Simulation summary

## the aqueous oxidation of the Si-Si bond of SiF3-Si(OH)3 (a cluster model of silicon) by peracetic acid, 3 further explicit waters, etchant at 1 mol/L, multistep oxidation
ωB97M-V/C-PCM//B3LYP-D4 results
remark: this method missed its lab check
largest free energy barrier at 25 °C measured from the reactants or any preceding minimum: 44.5 kJ mol⁻¹
log10 of the pseudo-first-order Eyring rate constant per bond in s⁻¹ at 25 °C and 1 mol/L etchant: 5.0

## the aqueous cleavage of the Ge-Ge bond of GeH2(GeH3)-GeH3 (a cluster model of germanium) by OH⁻, no further explicit waters, etchant at 1 mol/L, associative path
r2SCAN-D4/SMD//B3LYP-D4 results
remark: this method missed its lab check; with so few waters the barrier may be far off; ωB97M-V's barriers for Ge and SiGe are far above those from measured etch rates
largest free energy barrier at 25 °C measured from the reactants or any preceding minimum: 57.2 kJ mol⁻¹
log10 of the pseudo-first-order Eyring rate constant per bond in s⁻¹ at 25 °C and 1 mol/L etchant: 2.8

## the aqueous oxidation of the Si-Si bond of Si(SiH3)3-SiH3 (a cluster model of silicon) by H2O2 with F⁻, 3 further explicit waters, etchant at 1 mol/L, its parts already together, multistep oxidation
r2SCAN-D4/SMD//B3LYP-D4 results
remark: this method missed its lab check
largest free energy barrier at 25 °C measured from the reactants or any preceding minimum: 69.4 kJ mol⁻¹
log10(k_Eyring/s⁻¹) per bond at 25 °C with 1 mol/L pre-associated etchant: 0.6

## Si-Si bond-breaking attack of NH2O⁻(aq) on the SiF3-SiH3 cluster model of silicon, 3 further explicit waters, etchant at 1 mol/L, associative path
DLPNO-CCSD(T)/CBS//B3LYP-D4 plus ωB97M-V/SMD solvation results
remark: this method missed its lab check
largest free energy barrier at 25 °C measured from the reactants or any preceding minimum: 52.7 kJ mol⁻¹
log10 of the pseudo-first-order Eyring rate constant per bond in s⁻¹ at 25 °C and 1 mol/L etchant: 3.6

## the aqueous oxidation of the Si-Si bond of SiH(OSiH3)(SiH3)-SiH3 (a cluster model of silicon's native oxide) by H2O2 with HCl, 3 further explicit waters, etchant at 1 mol/L, its parts already together, an alternative to the lowest path found, multistep oxidation
ωB97M-V/SMD//B3LYP-D4 results
remark: this method missed its lab check
largest free energy barrier at 25 °C measured from the reactants or any preceding minimum: 127.2 kJ mol⁻¹

## reaction of H3PO4 with Hf(OH)3–OHf(OH)3 (model compound for HfO2) that cleaves the Hf–O linkage in aqueous solution, 4 further explicit waters, etchant at 1 mol/L, a path on which the metal first binds the new group
ωB97M-V/SMD//B3LYP-D4 results
remark: this method missed its lab check; the metal has fewer neighbors than in many solids, so may react far more easily than its film; the metal may hold too few waters; ωB97M-V's barriers on metals are below measured ones; forms with a further bridge, which can be much lower, were left out
largest free energy barrier at 25 °C measured from the reactants or any preceding minimum: 51.4 kJ mol⁻¹
log10 of the pseudo-first-order Eyring rate constant per bond in s⁻¹ at 25 °C and 1 mol/L etchant: 3.8

## the aqueous cleavage of the Si-Si bond of SiH(SiH3)F-SiH3 (a cluster model of silicon) by water (helped by H3PO4), 3 further explicit waters, etchant at 1 mol/L, an alternative to the lowest path found, associative path
LC-ωPBE-D3(BJ)/SMD//B3LYP-D4 results
remark: this method missed its lab check
largest free energy barrier at 25 °C measured from the reactants or any preceding minimum: 119.0 kJ mol⁻¹

## the aqueous cleavage of the Si-Si bond of Si(SiH3)F2-SiH3 (a cluster model of silicon) by F⁻, 1 further explicit water, etchant at 1 mol/L, associative path
LC-ωPBE-D3(BJ)/SMD//B3LYP-D4 results
remark: this method missed its lab check; rough, as its top isn't a saddle; with so few waters the barrier may be far off
largest free energy barrier at 25 °C measured from the reactants or any preceding minimum: 82.9 kJ mol⁻¹
log10 of the pseudo-first-order Eyring rate constant per bond in s⁻¹ at 25 °C and 1 mol/L etchant: -1.7

## the aqueous oxidation of the Si-H bond of Si(OSiH3)3-H (a cluster model of silicon's native oxide) by Cl2, 3 further explicit waters, etchant at 1 mol/L, one-step oxidation
r2SCAN-D4/SMD//B3LYP-D4 results
remark: this method missed its lab check
largest free energy barrier at 25 °C measured from the reactants or any preceding minimum: 68.5 kJ mol⁻¹
log10 of the pseudo-first-order Eyring rate constant per bond in s⁻¹ at 25 °C and 1 mol/L etchant: 0.8

## aqueous cleavage of the Si-O bond of Si(OSiH3)2(O⁻)-OSiH3 (a cluster model of SiO2 in an alkali) by HF with H3O⁺, 3 further explicit waters, etchant at 1 mol/L, its parts already together, associative path
r2SCAN-D4/SMD//B3LYP-D4 results
remark: this method missed its lab check
largest free energy barrier at 25 °C measured from the reactants or any preceding minimum: 38.2 kJ mol⁻¹
log10(k_Eyring/s⁻¹) per bond at 25 °C with 1 mol/L pre-associated etchant: 6.1

## breaking of the germanium-germanium bond in GeH2(GeH3)-GeH3 (a molecular model of germanium) by the HF2⁻ ion in water, 4 further explicit waters, etchant at 1 mol/L, direct path with no adduct
ωB97M-V/SMD//B3LYP-D4 results
remark: this method missed its lab check; rough, as its top isn't a saddle; ωB97M-V's barriers for Ge and SiGe are far above those from measured etch rates
largest free energy barrier at 25 °C measured from the reactants or any preceding minimum: 143.0 kJ mol⁻¹
log10 of the pseudo-first-order Eyring rate constant per bond in s⁻¹ at 25 °C and 1 mol/L etchant: -12.3
Eyring log(k_2/M⁻¹ s⁻¹) per bond at 25 °C and infinite dilution: -12.3

## Si-N bond-breaking reaction in wet etching of silicon nitride by aqueous HF plus H3O⁺ (cluster model Si(NH2)(OH)2-NHSiH3), 3 further explicit waters, etchant at 1 mol/L, its parts already together, associative path
LC-ωPBE-D3(BJ)/SMD//B3LYP-D4 results
remark: this method missed its lab check; probably overstates the barrier, as another protonated group would leave first; rough, as its top isn't a saddle; ωB97M-V's Si-N barriers are far below those from measured etch rates
largest free energy barrier at 25 °C measured from the reactants or any preceding minimum: 30.6 kJ mol⁻¹
log10(k_Eyring/s⁻¹) per bond at 25 °C with 1 mol/L pre-associated etchant: 7.4

## Si–O bond rupture in Si(OH)3-OH on reaction with HF in aqueous medium, 4 further explicit waters, etchant at 1 mol/L, associative path
PBE0-D3(BJ)/SMD//B3LYP-D4 results
remark: this method missed its lab check
largest free energy barrier at 25 °C measured from the reactants or any preceding minimum: 60.1 kJ mol⁻¹
log10 of the pseudo-first-order Eyring rate constant per bond in s⁻¹ at 25 °C and 1 mol/L etchant: 2.3

## oxidation of the Si–Si bond in the silicon cluster model SiF3-SiH(SiH3)2 by HO2⁻ in aqueous solution, 3 further explicit waters, etchant at 1 mol/L, an alternative to the lowest path found, multistep oxidation
r2SCAN-D4/SMD//B3LYP-D4 results
remark: this method missed its lab check; rough, as a constrained structure stands in for a saddle
largest free energy barrier at 25 °C measured from the reactants or any preceding minimum: 19.8 kJ mol⁻¹

## the aqueous cleavage of the Si-O bond of Si(OH)3-OC(O)CH3 (a cluster model of deposited SiO2) by HF, 3 further explicit waters, etchant at 1 mol/L, associative path
PBE0-D3(BJ)/SMD//B3LYP-D4 results
remark: this method missed its lab check
largest free energy barrier at 25 °C measured from the reactants or any preceding minimum: 40.2 kJ mol⁻¹
log10 of the pseudo-first-order Eyring rate constant per bond in s⁻¹ at 25 °C and 1 mol/L etchant: 5.8

## Si–Sn oxidation by H2O2(aq) in SiGeSn modeled as the SiH2(OH)-SnH3 cluster, 3 further explicit waters, etchant at 1 mol/L, an alternative to the lowest path found, multistep oxidation
DLPNO-CCSD(T)/CBS//B3LYP-D4 plus ωB97M-V/SMD solvation results
remark: this method missed its lab check
largest free energy barrier at 25 °C measured from the reactants or any preceding minimum: 88.0 kJ mol⁻¹